Calculated properties

TiRhSi [#62], (001) facet, outermost layer Ti, subsurface Si
functional: DFT-r2SCAN
surface relaxation Δz of the outer Ti atoms (relative to the slab center, outward positive): -0.25 Å

YGaS₃ [#40], Si_Ga defect
functional: r2SCAN+rVV10 with HSE06 band edges
remark: further charges may be stable
N_unpaired (q = +1): 0.00
N_unpaired (q = 0): 1

Ba3Cr2WO9 [P63/mmc], (10-12) surface, ending in Ba (out of BaO2) over half a plane of Ba, 2 O (out of BaO2), Cr, 2 O, O, Ba, Cr2W2O8, Ba, O, 2 O, Cr and BaO2
functional: r2SCAN+U
surface relaxation Δz of the outer Ba atoms (relative to the slab center, outward positive): -0.26 Å

SrWO4 [P4/nbm], interstitial H
functional: r2SCAN with HSE06 band edges
E_ZPL (hole capture, initial charge -1): 3.89 eV
relaxation energy for hole capture in charge state -1: 2.38 eV
luminescence peak if a centre of charge -1 captures a hole radiatively: 1.51 eV
FWHM at 300 K of the luminescence from hole capture by a centre of charge -1: 0.88 eV